{"formula": "rhombohedral In₇PAs₆", "sg": "R3m", "xc": "r2SCAN+D4", "theoretical energy band gap [eV]": 0.23}
{"formula": "tetragonal TiAuGa₂", "sg": "P4/mmm", "xc": "MS-PBEl", "theoretical energy band gap [eV]": 0.00}
{"formula": "LiZnAsO4", "sg": "I-4", "xc": "PBEsol+D3(BJ)", "theoretical energy band gap [eV]": 3.15}
{"formula": "Cs2MnF2Cl4", "sg": "I4/mmm", "xc": "evGW0@r2SCAN", "theoretical energy band gap [eV]": 4.65}
{"formula": "rhombohedral Rb₂AuCl", "sg": "R-3m", "xc": "revM11", "theoretical energy band gap [eV]": 7.00}
{"formula": "trigonal CaMg₂Sb₂", "sg": "P-3m1", "case": "+0.5% [11-20] uniaxial strain", "xc": "revPBE0", "theoretical energy band gap [eV]": 1.96}
{"formula": "monoclinic ZrPdGa", "sg": "Cm", "xc": "hybrid DFT (HSE06)", "theoretical energy band gap [eV]": 0.00}
{"formula": "IrAsO4", "sg": "I41md", "xc": "WC", "theoretical energy band gap [eV]": 0.00}
{"formula": "tetragonal ordered Mg₀.₅Cd₀.₅GeAs₂", "sg": "I-4", "case": "[100] axis strained by +2%, remaining dimensions unchanged", "xc": "hybrid DFT (HSE06)", "theoretical energy band gap [eV]": 0.88}
{"formula": "monoclinic VOCl₂Br", "sg": "C2/m", "case": "lattice parameters set to TaOCl₂Br values", "xc": "r2SCAN+D3(BJ)", "theoretical energy band gap [eV]": 1.14}
{"formula": "monoclinic Pb₃Ge₂HgTe₆", "sg": "C2/m", "xc": "HSEsol", "theoretical energy band gap [eV]": 0.00}
{"formula": "monoclinic Ag₂CdSiSe₃Te", "sg": "Cm", "case": "ε_biax = +1.5% in the (100) plane", "xc": "hybrid DFT (HSE06)", "theoretical energy band gap [eV]": 1.15}
{"formula": "tetragonal ordered BeCd₀.₅Hg₀.₅Se₂", "sg": "I-4", "xc": "hybrid DFT (HSE06)", "theoretical energy band gap [eV]": 2.23}
{"formula": "ZrGeO4", "sg": "I41/a", "xc": "DD-PBE0", "theoretical energy band gap [eV]": 6.04}
{"formula": "W2N", "sg": "P63/mmc", "case": "+1.6% biaxial strain in the (0001) plane, other dimensions held", "xc": "MS2", "theoretical energy band gap [eV]": 0.00}
{"formula": "rhombohedral CsCl₃", "sg": "R-3m", "xc": "hybrid DFT (HSE06)", "theoretical energy band gap [eV]": 4.05}
{"formula": "monoclinic TaTi₃CN", "sg": "Cm", "xc": "HSEsol+SOC", "theoretical energy band gap [eV]": 0.00}
{"formula": "rhombohedral LiIn₂BiI₆", "sg": "R3", "xc": "TPSS", "theoretical energy band gap [eV]": 1.80}
{"formula": "rhombohedral Na₂PbHgCl₆", "sg": "R3", "case": "+0.75% [1-100] uniaxial strain", "xc": "DFT (r2SCAN)", "theoretical energy band gap [eV]": 2.69}
{"formula": "orthorhombic MgSO₄", "sg": "Pmn2₁", "xc": "hybrid DFT (HSE06)", "theoretical energy band gap [eV]": 7.91}
{"formula": "rhombohedral SnCdHg₃S₅", "sg": "R3m", "xc": "DD-PBE0", "theoretical energy band gap [eV]": 0.84}
{"formula": "orthorhombic Ca₂PtO₄", "sg": "Cmmm", "xc": "evGW0@r2SCAN", "theoretical energy band gap [eV]": 3.83}
{"formula": "monoclinic ordered Ga₀.₂₅Al₀.₇₅P₀.₂₅As₀.₇₅", "sg": "Cm", "case": "ε_biax = -0.5% in the (010) plane", "xc": "hybrid DFT (HSE06)", "theoretical energy band gap [eV]": 2.09}
{"formula": "tetragonal ordered In₀.₅Al₀.₅Sb", "sg": "P-4m2", "case": "under 2 GPa", "xc": "hybrid DFT (HSE06)", "theoretical energy band gap [eV]": 1.42}
{"formula": "trigonal In₂AlP₂As", "sg": "P3m1", "case": "under biaxial strain of -4.5% in the (0001) plane, other dimensions fixed", "xc": "M06", "theoretical energy band gap [eV]": 2.54}
{"formula": "MgCd3ZnTe5", "sg": "R3m", "xc": "DFT-LDA", "theoretical energy band gap [eV]": 0.67}
{"formula": "tetragonal CaAu₂GaAl", "sg": "I-4m2", "xc": "DFT (r2SCAN)", "theoretical energy band gap [eV]": 0.00}
{"formula": "rhombohedral Zr₃Mg₂", "sg": "R-3m", "xc": "PBEsol+SOC", "theoretical energy band gap [eV]": 0.00}
{"formula": "Hf3NbCN3", "sg": "P3m1", "xc": "hybrid DFT (HSE06)", "theoretical energy band gap [eV]": 0.00}
{"formula": "orthorhombic WSnO₄", "sg": "Cmmm", "xc": "hybrid DFT (HSE06)", "theoretical energy band gap [eV]": 0.00, "expt.": "WSnO4 (β, P213): optical gap = 2.91 eV (powder, microcubes)"}
{"formula": "Y4Hf3ZrSb4", "sg": "C2/m", "xc": "optB88-vdW", "theoretical energy band gap [eV]": 0.00}
{"formula": "orthorhombic SrAg₂AlGe", "sg": "Imm2", "xc": "HISS", "theoretical energy band gap [eV]": 0.00}